Calculated properties

formula, functional, remark, Rh-Cl distance in the transition state (breaking bond) [Å], Cl-Al distance in the transition state (forming bond) [Å], magnitude of the transition state's imaginary frequency (rigid slab) [cm-1], net Bader charge on the adsorbate in the transition state [e], zero-point correction to the forward barrier [eV]
RhCl(CO)2* + Al* → Rh(CO)2* + AlCl* on Rh(211), rev-vdW-DF2, "a lower path, on which other bonds change too, may exist", 3.15, 2.96, 91, 0.84, 0.01